Relaxed structures from a DFT study of these cases:
- a Si dangling bond (backed by two Si and one O) with As in place of the Si near the interface of HfO2/SiO2 on Si(001)
- a Si dangling bond (backed by two Si and one O) near the interface of HfO2/SiO2 on Si(001)

They can include metastable forms and reference structures, such as a clean host or a free molecule. Learned potentials proposed many of the starting structures, and made any amorphous part.

A periodic cell (AsH3Hf33O130Si121, charge -2), relaxed in r2SCAN:
288
Lattice="10.8885 0 0 0 10.8885 0 1.0762 -0.3654 37.9438" pbc="T T T"
O 2.874 2.714 0.116
O 8.314 8.117 0.175
As 4.282 9.547 0.236
Si 4.042 3.851 0.294
Si 9.466 9.265 0.273
Si 1.624 1.707 0.427
Si 2.047 7.09 0.381
Si 7.191 6.986 0.508
Si 7.521 1.8 0.585
Si 9.188 3.571 0.625
Si 0.254 8.143 1.54
Si 2.853 0.015 1.636
Si 8.492 0.018 1.72
Si 5.683 2.783 1.658
Si 3.035 5.47 1.714
Si 8.304 5.39 1.799
Si 5.608 8.204 1.753
Si 0.122 2.747 1.853
Si 4.28 1.378 2.984
Si 9.789 6.794 2.998
Si 1.532 9.518 3.009
Si 7.034 9.574 3.05
Si 1.567 4.159 3.069
Si 4.334 6.804 3.142
Si 9.794 1.291 3.202
Si 6.928 4.109 3.167
Si 5.638 0.03 4.385
Si 2.931 2.74 4.369
Si 8.352 2.706 4.425
Si 0.216 5.488 4.434
Si 2.908 8.186 4.39
Si 8.407 8.162 4.361
Si 5.649 5.477 4.533
Si 0.271 10.835 4.491
Si 1.616 1.373 5.788
Si 6.992 1.367 5.78
Si 4.256 4.081 5.798
Si 9.734 4.087 5.769
Si 1.569 6.841 5.783
Si 7.065 6.84 5.806
Si 4.287 9.542 5.761
Si 9.742 9.495 5.79
Si 2.957 0.018 7.15
Si 8.368 -0.002 7.097
Si 0.218 2.728 7.115
Si 5.645 2.728 7.123
Si 8.398 5.449 7.149
Si 2.913 5.47 7.121
Si 5.665 8.191 7.125
Si 0.209 8.155 7.152
Si 4.32 1.38 8.514
Si 9.72 1.363 8.462
Si 1.564 4.115 8.48
Si 7.004 4.082 8.486
Si 4.296 6.811 8.48
Si 9.747 6.806 8.528
Si 1.575 9.527 8.489
Si 7.033 9.548 8.491
Si 5.699 0.023 9.85
Si 11.06 -0.02 9.805
Si 8.352 2.708 9.829
Si 2.957 2.784 9.812
Si 5.651 5.447 9.839
Si 2.957 8.18 9.837
Si 11.102 5.441 9.866
Si 8.37 8.178 9.854
Si 1.567 1.379 11.053
Si 9.688 4.082 11.179
Si 1.591 6.82 11.201
Si 6.994 6.815 11.202
Si 4.361 9.531 11.184
Si 9.708 9.538 11.246
Si 7.034 1.359 11.268
Si 4.32 4.104 11.252
Si 2.971 0.085 12.371
Si 11.066 2.652 12.402
Si 8.344 5.461 12.542
Si 5.681 2.73 12.627
Si 2.97 5.514 12.581
Si 5.684 8.176 12.606
Si 11.112 8.176 12.552
Si 8.336 -0.04 12.671
Si 1.531 4.038 13.686
Si 1.673 9.609 13.724
Si 4.278 1.315 13.902
Si 9.792 1.325 13.905
Si 9.734 6.814 13.907
Si 7.018 4.122 14
Si 4.256 6.92 14.029
Si 7.008 9.477 14.13
Si 2.625 2.516 15.037
Si 10.936 5.179 15.04
Si 0.564 0.187 15.139
Si 8.732 2.973 15.155
Si 3.285 8.778 15.193
Si 5.095 10.4 15.202
Si 5.858 5.764 15.283
Si 8.244 7.842 15.433
O 1.573 1.391 15.604
O 9.846 4.085 15.674
O 7.064 6.762 15.763
H 0.835 5.805 16.129
O 3.059 3.325 16.39
O 8.172 2.201 16.495
H 5.371 -0.056 16.605
O 11.204 10.257 16.555
O 5.132 5.393 16.705
O 2.499 8.658 16.676
O 8.913 8.096 16.935
Si 1.292 9.368 17.515
Si 2.593 3.381 17.933
O 6.47 3.533 17.923
Si 7.864 2.713 17.992
O 10.037 5.918 17.989
O 1.07 3.975 18.073
Si 5.314 4.646 18.11
Si 9.793 7.512 18.171
O 11.23 8.254 18.215
O 9.224 3.473 18.497
O 2.683 1.902 18.564
O 3.823 4.215 18.623
Si 10.502 4.495 18.63
O 1.965 10.262 18.694
O 7.478 1.485 18.95
O 5.939 5.573 19.291
Si 2.076 0.764 19.518
O 9.016 7.747 19.616
O 0.574 1.285 19.893
O 6.676 10.069 19.975
Si 7.546 0.542 20.244
O 10.721 4.74 20.209
O 9.141 0.248 20.441
Si 6.384 5.184 20.8
O 2.937 0.595 20.874
Si 10.397 1.035 21.054
O 7.829 4.53 21.08
Si 9.202 7.989 21.211
Hf 6.001 8.797 21.302
O 5.283 4.154 21.44
O 6.38 6.655 21.509
O 7.09 1.212 21.634
O 10.37 8.95 21.591
O 3.256 5.757 21.677
Hf 9.722 4.467 21.819
O 10.034 2.419 21.897
O 4.146 8.232 21.87
O 7.86 8.565 22.041
O 9.324 6.579 22.069
O 2.847 3.149 22.174
Si 3.892 4.365 22.203
O 1.55 7.694 22.157
O 11.045 0.282 22.339
Si 3.017 7.189 22.374
O 5.42 10.263 22.567
Hf 3.152 1.043 22.794
O 11.289 4.813 23.146
Hf 0.695 9.238 23.126
Hf 7.582 6.638 23.326
O 2.587 9.959 23.279
Hf 6.597 0.85 23.526
O 4.926 1.96 23.557
O 1.583 1.817 23.738
O 6.465 5.014 23.825
O 3.847 4.594 23.863
Hf 10.434 1.545 23.959
O 8.411 1.993 24.001
O 8.856 4.873 23.951
O 3.35 7.213 24.047
O 5.882 7.62 24.036
Hf 4.44 9.208 24.127
Hf 1.845 3.827 24.18
Hf 10.428 6.037 24.732
O 11.459 7.836 24.662
O 10.638 10.608 24.738
O 8.727 7.46 24.782
O 6.211 10.154 24.896
O 3.713 0.344 25.042
Hf 7.494 3.611 25.013
Hf 5.04 5.936 24.991
O 10.992 3.079 25.263
O 6.578 1.684 25.537
O 1.378 5.49 25.465
Hf 4.524 2.209 25.685
O 2.699 3.027 25.919
O 5.584 4.027 25.947
Hf 2.152 7.326 26.017
O 3.714 8.775 26.03
O 6.695 6.291 26.326
O 3.755 6.034 26.514
O 8.594 9.788 26.522
O 9.792 6.01 26.609
Hf 6.787 -0.229 26.76
Hf 8.295 7.609 26.779
Hf 10.513 10.427 26.794
O 1.452 0.785 26.86
O 7.994 3.772 26.904
O 1.277 9.13 26.87
Hf 3.027 10.488 26.898
O 9.923 1.463 27.04
Hf 0.937 2.724 27.164
O 4.71 0.909 27.344
O 6.509 8.818 27.564
Hf 6.506 4.931 27.891
O 9.971 7.965 28.015
O 1.938 6.914 28.074
O 7.268 1.149 28.192
O 10.384 3.928 28.206
O 2.229 3.81 28.331
Hf 8.87 2.507 28.376
O 4.889 3.721 28.492
Hf 3.384 5.481 28.505
O 8.022 6.187 28.549
Hf 9.954 5.87 28.746
O 5.224 6.415 28.85
O 2.764 9.735 28.87
O 10.616 10.347 28.879
Hf 0.833 8.525 28.98
Hf 5.588 1.899 29.184
O 0.919 1.883 29.356
O 7.295 3.486 29.4
Hf 5.767 8.347 29.39
O 5.408 10.504 29.654
O 3.721 1.523 29.884
O 11.06 6.952 30.113
Hf 2.353 2.987 30.207
O 9.272 1.892 30.272
O 2.893 5.133 30.389
O 7.379 8.219 30.376
Hf 3.604 10.38 30.518
Hf 10.895 0.503 30.588
O 9.537 4.671 30.752
O 4.404 8.491 30.89
O 0.914 9.374 30.89
O 5.847 2.515 31.233
Hf 7.921 3.256 31.393
O 1.942 0.871 31.603
O 1.053 3.696 31.667
Si 7.71 8.416 31.945
Si 10.573 4.51 31.973
O 3.505 3.395 32.07
O 7.068 4.94 32.076
Hf 11.165 7.88 32.15
O 9.172 7.853 32.201
O 9.878 0.11 32.28
O 2.393 7.223 32.258
O 7.463 9.964 32.318
Si 4.833 2.609 32.514
Hf 2.513 5.195 32.475
O 7.804 1.718 32.624
O 11.235 5.825 32.626
O 3.201 9.849 32.695
O 6.502 7.601 32.763
Si 8.406 0.261 32.931
O 4.256 1.123 32.869
O 4.724 5.957 32.945
Si 2.741 0.487 32.993
Hf 4.053 7.966 32.963
O 9.76 3.602 33.08
Si 6.375 5.947 33.1
O 5.439 3.318 33.85
O 11.183 8.731 33.934
O 1.919 0.787 34.312
O 2.446 5.218 34.431
O 7.185 5.84 34.509
O 8.26 0.078 34.55
Si 9.98 3.444 34.747
O 3.409 7.635 34.808
O 11.507 2.885 35.076
O 9.252 7.47 35.235
O 3.483 2.543 35.316
O 8.78 2.514 35.257
O 9.63 4.92 35.293
Si 5.11 2.801 35.386
Si 10.746 8.146 35.372
O 6.194 1.57 35.515
Si 1.956 1.954 35.457
Si 8.477 6.067 35.49
Si 2.445 6.471 35.459
Si 7.807 1.245 35.578
O 11.817 6.985 35.715
O 5.439 3.807 36.621
O 10.803 9.224 36.609
O 1.879 1.252 36.91
O 2.875 5.917 36.918
O 7.848 6.008 36.98
O 8.153 0.787 37.071
H 10.734 3.624 37.229
O 4.106 7.926 37.823

A periodic cell (AsH3Hf33O130Si121, charge -1, net moment 1 μB), relaxed in r2SCAN:
288
Lattice="10.8885 0 0 0 10.8885 0 1.0762 -0.3654 37.9438" pbc="T T T"
O 2.865 2.719 0.115
O 8.3 8.128 0.173
As 4.267 9.551 0.22
Si 4.033 3.856 0.287
Si 9.457 9.272 0.265
Si 1.613 1.713 0.419
Si 2.035 7.093 0.374
Si 7.18 6.992 0.498
Si 7.513 1.806 0.574
Si 9.181 3.582 0.61
Si 0.243 8.148 1.534
Si 2.845 0.019 1.628
Si 8.483 0.026 1.713
Si 5.674 2.787 1.652
Si 3.026 5.476 1.708
Si 5.595 8.212 1.743
Si 0.111 2.756 1.845
Si 8.296 5.397 1.791
Si 4.271 1.383 2.976
Si 9.779 6.801 2.992
Si 1.523 9.524 3.001
Si 7.022 9.582 3.04
Si 1.556 4.167 3.061
Si 4.325 6.812 3.133
Si 9.783 1.3 3.194
Si 6.921 4.114 3.159
Si 5.627 0.036 4.382
Si 2.921 2.748 4.364
Si 8.344 2.714 4.426
Si 0.207 5.495 4.43
Si 2.9 8.193 4.388
Si 8.396 8.171 4.356
Si 5.641 5.482 4.527
Si 0.26 10.843 4.485
Si 1.606 1.38 5.783
Si 6.982 1.373 5.777
Si 4.247 4.088 5.793
Si 9.726 4.096 5.767
Si 1.559 6.847 5.78
Si 7.055 6.846 5.801
Si 4.278 9.548 5.759
Si 9.731 9.504 5.785
Si 2.948 0.026 7.149
Si 8.359 0.005 7.098
Si 0.21 2.735 7.117
Si 5.635 2.736 7.123
Si 2.905 5.477 7.121
Si 8.389 5.457 7.149
Si 5.657 8.198 7.125
Si 11.087 8.164 7.151
Si 4.311 1.387 8.513
Si 9.712 1.369 8.463
Si 1.557 4.121 8.48
Si 6.994 4.09 8.486
Si 4.288 6.817 8.48
Si 9.738 6.814 8.528
Si 1.565 9.534 8.488
Si 7.024 9.554 8.491
Si 11.052 -0.013 9.81
Si 8.343 2.715 9.832
Si 2.95 2.791 9.817
Si 5.643 5.454 9.843
Si 2.947 8.187 9.839
Si 5.691 0.031 9.852
Si 11.094 5.449 9.868
Si 8.362 8.185 9.859
Si 1.558 1.387 11.057
Si 9.679 4.091 11.181
Si 1.581 6.828 11.204
Si 6.984 6.823 11.206
Si 4.351 9.54 11.185
Si 7.024 1.366 11.271
Si 4.312 4.111 11.256
Si 9.7 9.546 11.251
Si 2.963 0.093 12.38
Si 11.057 2.662 12.41
Si 5.672 2.736 12.635
Si 2.961 5.521 12.587
Si 8.336 5.47 12.551
Si 5.675 8.186 12.612
Si 11.104 8.183 12.56
Si 8.327 -0.031 12.678
Si 1.522 4.047 13.694
Si 1.664 9.617 13.731
Si 4.272 1.322 13.912
Si 9.782 1.335 13.912
Si 9.726 6.824 13.915
Si 7.01 4.13 14.007
Si 4.248 6.927 14.034
Si 6.997 9.488 14.138
Si 2.617 2.524 15.047
Si 0.555 0.196 15.146
Si 10.929 5.189 15.051
Si 8.724 2.982 15.166
Si 3.274 8.783 15.202
Si 5.086 10.408 15.216
Si 5.849 5.773 15.291
Si 8.233 7.853 15.442
O 1.565 1.4 15.612
O 9.838 4.094 15.681
O 7.054 6.772 15.767
H 0.828 5.815 16.14
O 3.053 3.337 16.395
O 8.166 2.21 16.505
H 5.36 -0.049 16.62
O 11.192 10.262 16.557
O 5.119 5.405 16.71
O 2.486 8.661 16.68
O 8.9 8.109 16.943
Si 1.279 9.373 17.518
Si 2.585 3.395 17.937
O 6.464 3.549 17.926
Si 7.857 2.727 18
O 10.023 5.929 17.994
O 1.061 3.989 18.075
Si 5.305 4.659 18.115
Si 9.78 7.523 18.178
O 11.218 8.263 18.223
O 9.217 3.484 18.507
O 2.673 1.915 18.567
O 3.816 4.226 18.63
Si 10.495 4.508 18.632
O 1.955 10.271 18.692
O 7.468 1.502 18.962
O 5.931 5.59 19.293
Si 2.06 0.774 19.51
O 9.004 7.76 19.624
O 11.447 1.295 19.888
O 6.664 10.087 19.987
O 10.719 4.755 20.211
Si 7.532 0.561 20.254
O 9.124 0.263 20.464
Si 6.378 5.199 20.8
O 2.922 0.601 20.868
Si 10.391 1.047 21.057
O 7.823 4.547 21.084
Si 9.194 8.004 21.217
Hf 5.995 8.81 21.307
O 5.278 4.167 21.439
O 6.373 6.671 21.511
O 7.065 1.233 21.642
O 10.358 8.967 21.6
O 3.248 5.773 21.666
Hf 9.717 4.481 21.815
O 10.031 2.431 21.904
O 4.143 8.246 21.89
O 7.851 8.579 22.05
O 9.319 6.593 22.074
O 2.841 3.16 22.169
Si 3.883 4.379 22.192
O 1.545 7.71 22.156
O 11.054 0.297 22.337
Si 3.009 7.199 22.374
O 5.394 10.287 22.574
Hf 3.138 1.049 22.776
O 11.286 4.827 23.146
Hf 0.689 9.249 23.128
Hf 7.578 6.645 23.326
O 2.583 9.971 23.288
Hf 6.573 0.865 23.528
O 4.893 1.967 23.578
O 1.589 1.828 23.739
O 6.465 5.019 23.822
O 3.836 4.613 23.852
Hf 10.432 1.556 23.956
O 8.405 1.993 24.006
O 8.855 4.879 23.952
O 3.341 7.22 24.05
O 5.876 7.626 24.042
Hf 4.436 9.207 24.124
Hf 1.84 3.842 24.175
Hf 10.424 6.046 24.732
O 11.456 7.843 24.664
O 10.631 10.617 24.734
O 8.722 7.464 24.785
O 6.218 10.161 24.889
Hf 7.499 3.62 25.013
Hf 5.036 5.936 24.986
O 3.714 0.346 25.062
O 10.995 3.085 25.261
O 6.574 1.686 25.54
O 1.374 5.494 25.467
Hf 4.535 2.209 25.716
O 2.712 3.024 25.901
O 5.583 4.023 25.932
Hf 2.152 7.329 26.012
O 3.712 8.784 26.03
O 6.694 6.286 26.326
O 3.754 6.034 26.509
O 8.6 9.782 26.521
O 9.784 6.009 26.608
Hf 6.816 -0.229 26.753
O 1.453 0.787 26.849
Hf 8.295 7.597 26.782
Hf 10.519 10.433 26.791
O 7.991 3.77 26.905
O 1.278 9.132 26.869
Hf 3.018 10.485 26.906
O 9.92 1.465 27.035
Hf 0.936 2.726 27.161
O 4.687 0.905 27.351
O 6.487 8.835 27.556
Hf 6.505 4.927 27.894
O 9.969 7.958 28.019
O 1.944 6.918 28.072
O 7.261 1.149 28.187
O 10.385 3.928 28.201
O 2.236 3.805 28.32
Hf 8.872 2.508 28.381
O 4.901 3.686 28.459
Hf 3.376 5.483 28.499
O 8.019 6.186 28.549
Hf 9.951 5.867 28.754
O 5.221 6.405 28.847
O 2.768 9.737 28.869
O 10.616 10.346 28.872
Hf 0.829 8.524 28.98
Hf 5.593 1.893 29.208
O 0.918 1.881 29.345
O 7.297 3.484 29.404
Hf 5.758 8.346 29.389
O 5.407 10.508 29.663
O 3.72 1.525 29.891
O 11.066 6.946 30.109
Hf 2.348 2.986 30.205
O 9.274 1.892 30.27
O 2.897 5.124 30.381
O 7.374 8.219 30.366
Hf 3.602 10.382 30.525
Hf 10.894 0.501 30.587
O 9.535 4.677 30.742
O 4.398 8.49 30.884
O 0.91 9.373 30.886
O 5.844 2.516 31.236
Hf 7.924 3.258 31.4
O 1.936 0.871 31.599
O 1.048 3.698 31.659
Si 7.706 8.412 31.937
Si 10.57 4.515 31.966
O 3.497 3.393 32.069
O 7.062 4.94 32.07
O 9.168 7.848 32.188
Hf 11.161 7.88 32.15
O 9.875 0.106 32.275
O 2.39 7.223 32.252
O 7.461 9.96 32.309
Si 4.825 2.608 32.515
Hf 2.511 5.196 32.473
O 7.801 1.714 32.618
O 11.231 5.827 32.624
O 3.195 9.848 32.691
O 6.495 7.599 32.752
Si 8.402 0.256 32.926
O 4.25 1.12 32.865
O 4.716 5.955 32.94
Si 2.734 0.486 32.992
Hf 4.048 7.965 32.963
O 9.749 3.605 33.066
Si 6.367 5.946 33.094
O 5.433 3.32 33.847
O 11.177 8.734 33.93
O 1.91 0.787 34.309
O 2.437 5.217 34.427
O 8.253 0.076 34.545
O 7.176 5.842 34.503
Si 9.97 3.446 34.736
O 3.402 7.633 34.805
O 11.497 2.887 35.064
O 8.77 2.515 35.244
O 9.244 7.472 35.227
O 3.475 2.545 35.31
O 9.621 4.921 35.281
Si 1.946 1.958 35.45
Si 5.102 2.802 35.382
Si 10.738 8.149 35.367
O 6.185 1.57 35.511
Si 8.47 6.07 35.481
Si 2.436 6.471 35.455
Si 7.798 1.246 35.568
O 11.809 6.987 35.71
O 5.431 3.81 36.616
O 10.794 9.228 36.603
O 1.867 1.26 36.904
O 2.866 5.916 36.913
O 7.843 6.011 36.973
O 8.148 0.791 37.062
H 10.725 3.634 37.214
O 4.088 7.933 37.817

A periodic cell (AsH3Hf33O130Si121), relaxed in r2SCAN:
288
Lattice="10.8885 0 0 0 10.8885 0 1.0762 -0.3654 37.9438" pbc="T T T"
O 2.873 2.717 0.137
O 8.307 8.129 0.193
Si 9.464 9.273 0.249
As 4.271 9.548 0.196
Si 4.042 3.856 0.273
Si 1.616 1.711 0.406
Si 2.039 7.087 0.354
Si 7.186 6.989 0.483
Si 7.521 1.806 0.55
Si 9.193 3.586 0.588
Si 0.251 8.148 1.519
Si 2.857 0.016 1.614
Si 5.685 2.786 1.638
Si 8.491 0.027 1.699
Si 3.034 5.475 1.695
Si 5.599 8.215 1.727
Si 0.116 2.758 1.835
Si 8.307 5.394 1.78
Si 4.282 1.379 2.961
Si 1.565 4.167 3.047
Si 9.789 6.799 2.977
Si 1.534 9.52 2.987
Si 7.028 9.582 3.023
Si 6.933 4.109 3.146
Si 4.333 6.811 3.117
Si 9.788 1.301 3.181
Si 8.403 8.17 4.345
Si 5.634 0.032 4.375
Si 2.931 2.745 4.354
Si 8.354 2.712 4.43
Si 0.216 5.493 4.423
Si 2.91 8.189 4.384
Si 5.651 5.477 4.517
Si 0.264 10.842 4.475
Si 1.612 1.378 5.773
Si 6.986 1.368 5.773
Si 4.255 4.087 5.784
Si 9.738 4.096 5.764
Si 1.566 6.844 5.775
Si 7.062 6.843 5.791
Si 4.288 9.547 5.754
Si 9.736 9.503 5.776
Si 2.954 0.024 7.149
Si 8.366 0.001 7.103
Si 0.218 2.732 7.121
Si 5.639 2.736 7.126
Si 2.912 5.473 7.125
Si 5.665 8.195 7.128
Si 8.396 5.455 7.152
Si 0.203 8.164 7.151
Si 4.317 1.385 8.515
Si 9.72 1.365 8.467
Si 1.565 4.118 8.485
Si 7.001 4.088 8.489
Si 4.297 6.812 8.483
Si 9.745 6.812 8.53
Si 1.57 9.533 8.488
Si 7.031 9.551 8.496
Si 11.059 -0.017 9.824
Si 8.349 2.711 9.844
Si 2.957 2.788 9.832
Si 2.952 8.184 9.849
Si 5.696 0.029 9.862
Si 11.1 5.447 9.879
Si 5.65 5.45 9.856
Si 8.369 8.181 9.874
Si 1.564 1.384 11.071
Si 9.685 4.088 11.192
Si 1.587 6.825 11.214
Si 6.99 6.82 11.222
Si 4.354 9.54 11.193
Si 7.029 1.363 11.283
Si 4.319 4.109 11.27
Si 9.708 9.54 11.264
Si 2.968 0.089 12.402
Si 11.062 2.659 12.431
Si 2.966 5.519 12.604
Si 8.341 5.464 12.576
Si 5.68 8.186 12.63
Si 11.112 8.177 12.579
Si 8.331 -0.035 12.695
Si 5.679 2.732 12.657
Si 1.53 4.044 13.711
Si 1.67 9.611 13.749
Si 4.281 1.316 13.934
Si 9.787 1.328 13.928
Si 9.735 6.818 13.935
Si 7.014 4.123 14.032
Si 4.254 6.923 14.049
Si 7.002 9.486 14.157
Si 2.624 2.521 15.069
Si 10.94 5.185 15.077
Si 0.559 0.187 15.168
Si 8.73 2.97 15.192
Si 3.279 8.776 15.227
Si 5.095 10.404 15.245
Si 5.849 5.769 15.315
Si 8.241 7.85 15.464
O 1.569 1.394 15.615
O 9.846 4.086 15.684
O 7.06 6.768 15.77
H 0.844 5.812 16.159
O 3.052 3.341 16.407
O 8.178 2.19 16.52
H 5.37 -0.05 16.646
O 11.197 10.251 16.569
O 5.106 5.417 16.723
O 2.488 8.655 16.693
O 8.91 8.107 16.952
Si 1.282 9.366 17.542
O 6.471 3.558 17.885
Si 7.854 2.725 18.013
Si 2.586 3.391 17.956
O 10.025 5.921 17.986
O 1.062 3.985 18.079
Si 5.308 4.657 18.125
Si 9.783 7.511 18.196
O 11.223 8.25 18.231
O 9.218 3.481 18.506
O 2.676 1.905 18.564
O 3.821 4.219 18.639
Si 10.496 4.505 18.647
O 1.963 10.267 18.701
O 7.439 1.515 18.975
O 5.944 5.58 19.295
Si 2.067 0.772 19.526
O 9.001 7.749 19.627
O 0.566 1.294 19.891
O 6.664 10.083 19.985
O 10.721 4.76 20.218
Si 7.53 0.557 20.259
O 9.128 0.271 20.436
Si 6.385 5.198 20.809
O 2.933 0.597 20.874
Si 10.389 1.047 21.055
O 7.829 4.541 21.081
Si 9.195 8.003 21.223
Hf 5.996 8.812 21.316
O 5.282 4.165 21.439
O 6.381 6.672 21.51
O 10.366 8.965 21.582
O 7.078 1.221 21.652
O 3.252 5.769 21.664
Hf 9.717 4.478 21.828
O 10.029 2.431 21.899
O 4.144 8.243 21.88
O 9.32 6.593 22.077
O 7.856 8.583 22.053
O 2.848 3.154 22.17
Si 3.886 4.377 22.195
O 1.546 7.706 22.152
O 11.041 0.292 22.336
Si 3.011 7.196 22.37
O 5.388 10.29 22.578
Hf 3.147 1.046 22.789
O 11.29 4.826 23.146
Hf 0.69 9.245 23.123
Hf 7.581 6.649 23.332
O 2.581 9.967 23.287
Hf 6.576 0.861 23.539
O 4.901 1.97 23.584
O 1.588 1.824 23.735
O 6.468 5.021 23.819
O 3.837 4.613 23.852
O 8.858 4.877 23.95
Hf 10.433 1.551 23.958
O 8.406 1.994 24.007
O 3.344 7.219 24.046
O 5.878 7.629 24.038
Hf 4.434 9.206 24.127
Hf 1.843 3.839 24.174
Hf 10.427 6.043 24.734
O 11.459 7.839 24.66
O 10.632 10.613 24.733
O 8.728 7.463 24.787
O 6.218 10.158 24.893
Hf 7.501 3.619 25.012
Hf 5.038 5.936 24.984
O 3.714 0.347 25.056
O 10.996 3.084 25.258
O 6.579 1.682 25.547
O 1.377 5.491 25.467
Hf 4.539 2.21 25.722
O 2.714 3.021 25.899
O 5.585 4.022 25.929
Hf 2.154 7.327 26.01
O 3.713 8.783 26.029
O 6.697 6.282 26.323
O 3.757 6.033 26.507
O 8.6 9.779 26.522
O 9.787 6.004 26.608
Hf 6.816 -0.236 26.758
O 1.453 0.785 26.848
Hf 8.296 7.596 26.783
Hf 10.519 10.43 26.788
O 7.993 3.767 26.905
O 1.277 9.129 26.866
Hf 3.017 10.484 26.903
O 9.921 1.462 27.032
Hf 0.936 2.724 27.158
O 4.688 0.899 27.351
O 6.492 8.825 27.556
Hf 6.506 4.924 27.891
O 9.97 7.953 28.02
O 1.942 6.913 28.069
O 7.263 1.142 28.191
O 10.386 3.923 28.202
O 2.237 3.8 28.319
Hf 8.873 2.504 28.377
O 4.902 3.676 28.452
Hf 3.375 5.48 28.494
O 8.02 6.181 28.548
Hf 9.952 5.863 28.751
O 5.221 6.397 28.846
O 2.768 9.73 28.864
O 10.616 10.342 28.871
Hf 0.831 8.521 28.975
Hf 5.594 1.887 29.204
O 0.92 1.876 29.346
O 7.296 3.479 29.402
Hf 5.762 8.337 29.387
O 5.406 10.495 29.658
O 3.723 1.517 29.895
O 11.066 6.945 30.111
Hf 2.352 2.979 30.201
O 9.274 1.888 30.271
O 2.901 5.12 30.38
O 7.377 8.212 30.366
Hf 3.601 10.372 30.518
Hf 10.896 0.498 30.582
O 9.535 4.672 30.742
O 4.4 8.48 30.884
O 0.919 9.37 30.882
O 5.848 2.508 31.236
Hf 7.925 3.252 31.393
O 1.939 0.867 31.602
O 1.052 3.696 31.656
Si 7.708 8.411 31.935
Si 10.574 4.511 31.961
O 3.5 3.389 32.068
O 7.067 4.934 32.072
Hf 11.162 7.875 32.136
O 9.17 7.851 32.197
O 9.878 0.099 32.273
O 2.392 7.219 32.252
O 7.459 9.959 32.307
Si 4.828 2.604 32.51
Hf 2.512 5.193 32.462
O 7.806 1.714 32.626
O 11.232 5.823 32.623
O 3.203 9.845 32.693
O 6.498 7.596 32.753
Si 8.405 0.253 32.918
O 4.253 1.122 32.881
O 4.72 5.951 32.941
Si 2.739 0.482 32.99
Hf 4.052 7.961 32.953
O 9.758 3.599 33.067
Si 6.37 5.944 33.089
O 5.437 3.318 33.844
O 11.192 8.725 33.927
O 1.918 0.782 34.311
O 2.434 5.208 34.424
O 8.259 0.069 34.541
O 7.181 5.839 34.502
Si 9.977 3.442 34.728
O 3.408 7.628 34.806
O 11.502 2.885 35.072
O 9.253 7.469 35.236
O 3.481 2.543 35.326
O 8.781 2.513 35.254
O 9.629 4.916 35.284
Si 1.951 1.957 35.441
Si 5.108 2.799 35.371
Si 2.441 6.465 35.441
Si 10.75 8.142 35.357
O 6.193 1.571 35.517
Si 8.477 6.065 35.468
Si 7.805 1.243 35.553
O 11.819 6.987 35.73
O 5.436 3.807 36.613
O 10.797 9.227 36.596
O 1.869 1.262 36.904
O 2.876 5.905 36.905
O 7.852 6.007 36.967
O 8.152 0.783 37.054
H 10.755 3.646 37.204
O 4.093 7.932 37.815
